Calculated properties

| Crystal | System | Method | Remark | Result |
|---|---|---|---|---|
| antiferrodistortive strontium titanium trioxide | Os at the Ti position, charge 0, spin 1, about C1 symmetry, nucleus: O with 1 Os at 1.94 Å, 1 Ti at 2.00 Å and 3 Sr at 2.68 to 2.78 Å, 1.94 Å from the atom with the most spin | DFT-HSE06 | some of the distortion may be the host's own | isotropic part of the ¹⁷O hyperfine tensor -3.67 MHz; ¹⁷O anisotropic hfi parameter (A∥ − a)/2 6.17 MHz; ¹⁷O C<sub>Q</sub> -3.35 MHz; EFG asymmetry parameter η 0.02; N↑ − N↓ in the atom's Voronoi cell 0.158 electrons; l = 0 projected spin population in the atom's PAW sphere 0.002 electrons |
| baddeleyite (zirconium(IV) oxide) | N at the O position complexed with Nb at the Zr position, charge +1, spin 1/2, on the O site with 3 Zr at a mean 2.09 Å, about C1 symmetry, nucleus: O with 3 Zr at 2.03 to 2.18 Å, 2.81 Å from the atom with the most spin | PBEsol on HSE06 geometries | this charge is never the stable one | isotropic part of the ¹⁷O hyperfine tensor -7.48 MHz; ¹⁷O anisotropic hfi parameter (A∥ − a)/2 -6.44 MHz; ¹⁷O C<sub>Q</sub> -0.91 MHz; N↑ − N↓ in the atom's Voronoi cell 0.041 electrons |